DD-PBE0 on HSE06 geometries predicts that a substitutional silver atom in diamond cubic Si (space group #227) (charge -1, spin 1, about C3v symmetry, nucleus: Si with 3 Si at 2.32 to 2.35 Å and 1 Ag at 2.46 Å, 2.46 Å from the atom with the most spin, mean of 3 alike) (remark: the ground state is unsure; the isotropic part lacks core polarization) has an isotropic ²⁹Si hyperfine coupling a of -67.5 MHz and an axial ²⁹Si hyperfine coupling b (A∥ = a + 2b) of -15.8 MHz.
HSE06-D3(BJ)//r2SCAN+rVV10 gives the reaction Co(HCOO)* + HCOOH(g) → Co(HCOO)2* + H* (on O) at a top Co atom (originally bonded to 5 O) on clean CoO(100) surface (simulation cell with a 1.42 nm² cross-section parallel to the surface) (remark: not checked against measurements; a structure isn't fully relaxed) a reaction energy of the ligand's uptake of -0.95 eV.
r2SCAN+rVV10//rev-vdW-DF2 gives the reaction WO(OH)Cl2* → WO2Cl2* + H* on W(110) (remark: this method puts whole depositions too far uphill; a pose with a barely broken bond is lower) a reaction energy (each species adsorbed separately) of -0.84 eV.
r2SCAN+rVV10 gives the reaction HF(g) → F(surface) + 1/2 H2(g) on (010) surface of NiSi (indexed in Pnma with b as the shortest axis), initially clean, following adsorption of 0.9 fluorine atoms per nm² (simulation cell with a 1.13 nm² cross-section parallel to the surface) (remark: not checked against measurements; a rebuilt layer, which a real surface needn't reach; the starting surface has a lower form) a mean reaction energy (from zero up to this coverage) of -1.90 eV.
ωB97M-V with measured sublimation enthalpies gives the reaction Mo(CH2CHCH2)Cp(CO)2(g) + 9 H2O2(g) → Mo(s) + 10 CO2(g) + 14 H2(g) (remark: this method missed its lab check) a reaction enthalpy at 298 K of -26.36 eV.
HSE06 gives a single O vacancy in the near-interface region of an amorphous SiO2/(-201)-oriented β-Ga2O3 structure (interface 1, depth 1.4 Å into a-SiO2, 2 silicon neighbors) (remark: one site in one model; a metastable level; this method missed its lab check; includes rebonding) a vertical level above valence band of β-Ga2O3 (charge 0 to +1) of 0.61 eV, a relaxation energy after the vertical transition (charge 0 to +1) of 1.93 eV and a mass-weighted displacement ΔQ between the charge states (+1/0) of 9.6 amu^½ Å.
r2SCAN+rVV10 gives the P21/c monoclinic phase of HfO2 with Al dopants on 6.25% of cation sites and Ta co-dopants on 6.25% (fully relaxed, single Hf28Al2Ta2O64 SQS) (remark: not checked against measurements) a shortest edge of the pseudocubic cell of 5.068 Å, a middle edge of the pseudocubic cell of 5.123 Å and a longest edge of the pseudocubic cell of 5.272 Å.
r2SCAN+rVV10 gives the etch step Cl2(g) → Cl (held as an anion, near the surface but with no covalent bond to it) + Cl (on 1 Se) (Cl2 breaking its Cl-Cl bond) on monolayer MoSe2 (1.51 nm² cell) a Bader charge of the reacting Se atom at the transition state of -0.42 e.